With HSE06, we obtain for Li3CrH6 (space group R-3c) a calculated smallest valence-to-conduction band separation at the same k-point of 4.25 eV.
Calculations on double perovskite Cs₂NaLuCl₆ with HSE06 yield a calculated smallest valence-to-conduction band separation at the same k-point of 6.89 eV and a calculated E_g (with SOC) of 6.82 eV.
With HSE06, we obtain for C11H11N3 (space group C2) a calculated smallest valence-to-conduction band separation at the same k-point of 2.85 eV and a calculated E_g (with SOC) of 2.82 eV.
With HSE06, we obtain for Rb2Y2Te3Se (space group P3m1) a calculated smallest valence-to-conduction band separation at the same k-point of 2.82 eV, a calculated E_g (with SOC) of 1.60 eV and a calculated smallest direct gap including spin–orbit coupling (SOC) of 2.50 eV.
With HSE06, we obtain for Cs3CrF6 (space group C2/m) a calculated smallest valence-to-conduction band separation at the same k-point of 6.00 eV.
With HSE06, we obtain for Cs₂CdFe₃F₁₂ (space group C2/m, #12) a calculated smallest valence-to-conduction band separation at the same k-point of 1.28 eV.
With HSE06, we obtain for Ra₃SrSe₄ (space group Cmmm, #65) a calculated smallest valence-to-conduction band separation at the same k-point of 2.98 eV, a calculated E_g (with SOC) of 2.73 eV and a calculated smallest direct gap including spin–orbit coupling (SOC) of 2.73 eV.
With r2SCAN+U+rVV10, we obtain for KMnVBr₆ (space group C2/c, #15) a calculated smallest valence-to-conduction band separation at the same k-point of 1.22 eV.
With HSE06, we obtain for Rb₃PbMg₂F₉ (space group P3̄m1, #164) a calculated smallest valence-to-conduction band separation at the same k-point of 6.74 eV, a calculated E_g (with SOC) of 5.86 eV and a calculated smallest direct gap including spin–orbit coupling (SOC) of 6.11 eV.
Calculations on Li₃NiAl₂O₆ (space group P1̄, #2) with HSE06 yield a calculated smallest valence-to-conduction band separation at the same k-point of 2.71 eV.
With HSE06, we obtain for LaMgNiFeO₆ (space group Pc, #7) a calculated smallest valence-to-conduction band separation at the same k-point of 0.80 eV.
With HSE06, we obtain for C₁₃H₁₄BrN₃O₂ (space group P1̄, #2) a calculated smallest valence-to-conduction band separation at the same k-point of 4.36 eV and a calculated E_g (with SOC) of 4.29 eV.
With HSE06, we obtain for C24H22Cl2N4O6 (space group P-1) a calculated smallest valence-to-conduction band separation at the same k-point of 2.41 eV and a calculated E_g (with SOC) of 2.40 eV.
Calculations on MgFeCr₄O₈ (space group Cm, #8) with HSE06 yield a calculated smallest valence-to-conduction band separation at the same k-point of 2.81 eV.
With HSE06, we obtain for Ba₃EuPa₂O₉ (space group C2, #5) a calculated smallest valence-to-conduction band separation at the same k-point of 1.50 eV.
Calculations on CeCrS₃ (space group Pnma, #62) with HSE06 yield a calculated smallest valence-to-conduction band separation at the same k-point of 0.99 eV.